Simulation summary

TiN(100) (clean surface), bis(ethylcyclopentadienyl)ruthenium adsorbed on a full inhibitor layer of ethanethiol (bound by EtSH → C2H5S* + ½ H2; 5.0 per nm²), 1.78 nm² of surface per supercell / r²SCAN+rVV10 / d_min(C_molecule–H_inhibitor): 2.63 Å / z(Ru, precursor) − z(top heavy atom, undisturbed layer): 3.0 Å / adsorbate net charge from Bader analysis: 0.00 e
bare Ru(0001), reaction TiBr4 → TiBr4* (between the inhibitors) at a full inhibitor layer of (dimethylamino)trimethylsilane (bound by SiMe3(NMe2) → SiC5H14N* + ½ H2; 1.9 per nm²), 1.57 nm² cell / rev-vdW-DF2//r²SCAN+rVV10 (remark: not checked against measurements; other bonds change too; the inhibitors move aside, over an unknown barrier) / ΔE, separated reactants → adsorbed products: -2.19 eV
amorphous HfO2 surface bearing 6.7 OH groups per nm², reaction [C2H3O2]* + HfCp(OMe)3 → OMe* + [C2H3O2]Hf(C5H5)(OMe)2* (HfCp(OMe)3 = (cyclopentadienyl)trimethoxohafnium) at a full inhibitor layer of acetic acid (bound by AcOH + OH* → C2H3O2* + H2O; 6.7 per nm²), less one molecule per cell,, 1.19 nm² of surface per supercell / r²SCAN+rVV10 (remark: not checked against measurements; one patch of a glass that a learned potential made) / ΔE, separated reactants → adsorbed products: -1.52 eV
amorphous MoO3 with 4.1 OH per nm² (a model of molybdenum's native oxide), carrying the product of Ru(cymene)(chd) → Ru(cymene)* + chd, reaction Ru(cymene)* + H2 → RuH(cymene)* + H* (with that H on an atom that held the fragment), 1.46 nm² cell / r²SCAN+rVV10 (remark: not checked against measurements; a lower path may exist; from a constrained structure, not a true saddle; one patch of a glass that a learned potential made; the precursor's own reaction is doubtful) / E_TS − E(separated reactants): 0.15 eV
clean W(110), reaction Mo(cht)(CO)3 → Mo(cht)(CO)2* + CO* (Mo(cht)(CO)3 = tricarbonyl(cycloheptatriene)molybdenum) at a full inhibitor layer of 3-hexyne (bound by hexyne → C6H9* + ½ H2; 3.4 per nm²), less one molecule per cell,, supercell area 1.48 nm², p_gas = 10 Pa / transition-state theory on r²SCAN+rVV10 (remark: not checked against measurements; a spectator ligand has slipped on or left its metal; from a constrained structure, not a true saddle; the rate leaves out the wait in a deeper state, so may be far too fast; the top may be a constrained point on the way into the layer; with estimated vibrations) / log10(k_rev/s⁻¹) at 250 °C: -11.1
clean Cu(111), bis(cyclopentadienyl)dimethylhafnium adsorbed on a full inhibitor layer of 3-hexyne (bound by hexyne → C6H9* + ½ H2; 2.7 per nm²), less one molecule per cell,, 1.48 nm² of surface per supercell / r²SCAN+rVV10 (remark: not checked against measurements) / molecular adsorption energy, E(surface + molecule) − E(surface) − E(molecule): -0.99 eV
α-cristobalite SiO2(101) with 4.9 single silanols per nm², (cyclopentadienyl)tris(dimethylamido)hafnium adsorbed, 1.63 nm² cell / transition-state theory on ωB97M-V//r²SCAN+rVV10 (remark: not checked against measurements) / Arrhenius E_a for molecular desorption at 250 °C: 1.03 eV / log10 k_des (k_des in s⁻¹) for desorption of the intact molecule at 150 °C: 7.4 / log10 k_des (k_des in s⁻¹) for desorption of the intact molecule at 250 °C: 9.8 / log10 k_des (k_des in s⁻¹) for desorption of the intact molecule at 350 °C: 11.4 / log10 k_des (k_des in s⁻¹) for desorption of the intact molecule at 450 °C: 12.5
4H-SiC(0001) with 1 ML of H (one atop each surface Si), MoF6 adsorbed, 0.98 nm² of surface per supercell / optB88-vdW//r²SCAN+rVV10 (remark: not checked against measurements; an electron probably moves on adsorption; on the hexagonally stacked one of this polytype's two terraces) / molecular adsorption energy, E(surface + molecule) − E(surface) − E(molecule): -0.30 eV
clean Mo(110), reaction MoO2Cl2 → MoO2Cl2* (between the inhibitors) at a full inhibitor layer of CF3C2H4SH (bound by CF3C2H4SH → C3H4SF3* + ½ H2; 5.9 per nm²), less one molecule per cell,, 1.54 nm² of surface per supercell / rev-vdW-DF2//r²SCAN+rVV10 (remark: not checked against measurements; the reference layer relaxed to a lower form) / ΔE, separated reactants → adsorbed products: -2.51 eV
wurtzite CoO(0001) with 5.7 bridging OH per nm² (a model of cobalt's native oxide), carrying the product of MoOF4 → MoOF3* + F*, reaction MoOF3* + H2 → MoHOF2* + HF, 1.40 nm² of surface per supercell / r²SCAN+rVV10 (remark: not checked against measurements; the precursor's own reaction is doubtful) / ΔE, separated reactants → adsorbed products: 0.94 eV / overall energy change of reaction from isolated reactants to isolated products: 1.57 eV / net reaction energy with reactants and products at infinite separation and the surface annealed: 1.28 eV / desorption energy E_des of the gas-phase product: 0.63 eV
bare Pnma-NiSi(010) (b < a, c), MoO2Cl2 adsorbed on a full inhibitor layer of aniline (bound by aniline → C6H6N* + H*; 2.7 per nm²), less one molecule per cell,, supercell area 1.13 nm², p_gas = 10 Pa / transition-state theory on r²SCAN+rVV10 (remark: not checked against measurements; the slab has a lower form; with estimated vibrations) / log10 θ_eq of the intact molecule at 400 °C, neglecting reactions: 0.0
β-Si3N4(0001) with 6.0 Cl and 6.0 NH per nm², reaction MoCl5 → MoCl4(Cl)* + Cl* (in which the surface's Si-Cl bond parts, with what it took from the surface in brackets), 1.50 nm² cell / optB88-vdW//r²SCAN+rVV10 (remark: r2SCAN+rVV10 missed its lab check on barriers) / activation barrier from the adsorbed state: 1.70 eV / E_TS − E(separated reactants): 1.21 eV